NpPt [#63], (001) biaxial strain, ε = +1% | DFT (LDA) | net magnetic moment 1.90 μB per atom
HgAlSbSe [#160] | PBEsol+U | volume 28.8 Å³ per atom